Computed values

With DFT (r2SCAN), we obtain for ZnRh2Ba [R3m, No. 160] a lattice parameter a of 4.403 Å, a c-axis length of 16.60 Å, a density of 7.299 g/cm^3, a mean nearest-neighbour distance of 2.675 Å and a closest atom–atom distance of 2.550 Å.
Calculations on IrHf2(0 0 1) surface [I4/mmm, No. 139] (10.4-Å-thick slab) with DFT (r2SCAN) yield a work function of 4.35 eV.